First-principles data

When SbInS2Te (space group Imm2) is calculated with r2SCAN+SOC (remark: doubtful: it includes the strain energy of another functional's geometry), the formation energy is -0.2 eV per atom.
When HfVSn2S8 (space group C2/m) is calculated with r2SCAN (remark: doubtful: it includes the strain energy of another functional's geometry), the formation energy is -0.9 eV per atom.
When Pb2TiSnO6 (space group P4/mmm) is calculated with PBE, the formation energy is -1.8 eV per atom.
When CuHg3 (space group I4/mmm) is calculated with MACE-MPA-0 (machine-learned potential), the formation energy is 0.3 eV per atom.
When ordered Sn0.4Ge0.6Se (space group C2/m) is calculated with PBE+rVV10L (remark: doubtful: it includes the strain energy of another functional's geometry), the formation energy is -0.3 eV per atom.
When MnTaF7 (space group P21/m) is calculated with PBE+U, the formation energy is -3.4 eV per atom.
We ran PET-MAD-S 1.6 (machine-learned potential) on Pt3Zn3SnSb (space group Pmm2) (remark: doubtful: it relaxed to a cell whose proportions differ from the given one's by over 8%) and found that its formation energy is -0.2 eV per atom.
When ordered LuTa0.5Nb0.5O4 (space group P2) is calculated with SCAN (remark: doubtful: it includes the strain energy of another functional's geometry), the formation energy is -3.5 eV per atom.
When TbNi2Sn3 (space group Pbcm) is calculated with PBE, the formation energy is -0.5 eV per atom.
When ordered Cd0.5Hg0.5S0.25Se0.25Te0.5 (space group Pmm2) is calculated with PBEsol (remark: doubtful: it includes the strain energy of another functional's geometry), the formation energy is -0.3 eV per atom.
When RuCoNiAl3 (space group P3m1) is calculated with PBE, the formation energy is -0.6 eV per atom.
When VPBr (space group P-6m2) is calculated with r2SCAN (remark: doubtful: it includes the strain energy of another functional's geometry), the formation energy is -0.3 eV per atom.
When PbHg3Se2Te2 (space group Pm) is calculated with SevenNet-l3i5 (machine-learned potential), the formation energy is -0.2 eV per atom.
When ZrTa2Nb2N5 (space group R-3m) is calculated with vdW-DF-cx, the formation energy is -1.5 eV per atom.
When Co4BC (space group I422) is calculated with PBEsol, the formation energy is 0.1 eV per atom.
When SrCaTiSnO6 (space group Pmm2) is calculated with r2SCAN, the formation energy is -2.9 eV per atom.
We ran MACE-MPA-0 (machine-learned potential) on TaNbO5 (space group I4mm) and found that its formation energy is -2.8 eV per atom.
We ran LDA on WReO6 (space group P4/mmm) (remark: doubtful: it includes the strain energy of another functional's geometry) and found that its formation energy is -2.2 eV per atom.
When Fe4N (tetrairon nitride) (space group Pm-3m) is calculated with LDA, the formation energy is -0.2 eV per atom. In experiments on it, the formation enthalpy is -10.9 kJ/mol, or -0.0226 eV/atom (298 K).
We ran RPBE on Zr4Ir7Co (space group C2/m) (remark: doubtful: it includes the strain energy of another functional's geometry) and found that its formation energy is -0.6 eV per atom.
We ran PBE on InGa3Sb4 (space group R3m) and found that its formation energy is -0.1 eV per atom.
We ran PBE on Au5In (space group Pmm2) (remark: doubtful: it includes the strain energy of another functional's geometry) and found that its formation energy is 0.0 eV per atom.
When NaScPBr (space group R3m) is calculated with PBE, the formation energy is -1.3 eV per atom.
We ran PET-MAD-S 1.6 (machine-learned potential) on Ag2FBr (space group R-3m) and found that its formation energy is -0.8 eV per atom.
When ordered Mg0.5Zn0.5Se0.75Te0.25 (space group Cm) is calculated with PET-MAD-S 1.6 (machine-learned potential), the formation energy is -1.1 eV per atom.
When ordered Si0.5Ge0.375Sn0.125 (space group Pmm2) is calculated with PBEsol (remark: doubtful: it includes the strain energy of another functional's geometry), the formation energy is 0.1 eV per atom.
When Sc2InN3 (space group I4/mmm) is calculated with SevenNet-l3i5 (machine-learned potential), the formation energy is -1.2 eV per atom.
When InGa2AsSb2 (space group Cm) is calculated with PBEsol, the formation energy is -0.1 eV per atom.
When cubic zirconia is calculated with MACE-MPA-0 (machine-learned potential), the formation energy is -3.5 eV per atom. As measured, ZrO2 (phase not stated) has a formation enthalpy of -1096.7 kJ/mol.
When Ga4C (space group Pm-3m) is calculated with r2SCAN, the formation energy is 0.7 eV per atom.
We ran LDA on TaPtTe4 (space group P2/m) (remark: doubtful: it includes the strain energy of another functional's geometry) and found that its formation energy is -0.2 eV per atom.
We ran PBEsol on VO2 (space group Imma) (spins ferromagnetic) and found that its formation energy is -2.4 eV per atom. When VO2 (distorted TiO2 type, P21/c) is measured, the formation enthalpy is -718 kJ/mol.